Computed values

GeAsP (P1)
functional: r2SCAN+rVV10
Ge 4s PDOS per atom integrated over occupied states: 1.5
VBM-referenced center of mass of the occupied Ge 4s partial DOS: -8.32 eV
Ge 4p PDOS per atom integrated over occupied states: 2.5
VBM-referenced center of mass of the occupied Ge 4p partial DOS: -3.96 eV
As 4s PDOS per atom integrated over occupied states: 1.7
VBM-referenced center of mass of the occupied As 4s partial DOS: -10.89 eV

Pt3Pd2Ba8 (C2/m)
functional: r2SCAN
Ba 5p PDOS per atom integrated over occupied states: 6.0
normalized first moment of the occupied Ba 5p projected density of states about EF: -14.02 eV
Pd 4d PDOS per atom integrated over occupied states: 9.7
normalized first moment of the occupied Pd 4d projected density of states about EF: -2.58 eV
Pt 5d PDOS per atom integrated over occupied states: 9.5
normalized first moment of the occupied Pt 5d projected density of states about EF: -2.82 eV

EuNa3Br6 (R3)
functional: r2SCAN+rVV10
Eu 5d PDOS per atom integrated over occupied states: 1.7
Eu 4f PDOS per atom integrated over occupied states: 6.3
VBM-referenced center of mass of the occupied Eu 4f partial DOS: -1.10 eV
Br 4p PDOS per atom integrated over occupied states: 5.5
VBM-referenced center of mass of the occupied Br 4p partial DOS: -1.14 eV

Pb5I2F8 (R3m)
functional: r2SCAN+rVV10
Pb 6s PDOS per atom integrated over occupied states: 1.9
VBM-referenced center of mass of the occupied Pb 6s partial DOS: -5.73 eV
Pb 6p PDOS per atom integrated over occupied states: 0.9
VBM-referenced center of mass of the occupied Pb 6p partial DOS: -3.83 eV
I 5p PDOS per atom integrated over occupied states: 5.3
VBM-referenced center of mass of the occupied I 5p partial DOS: -1.10 eV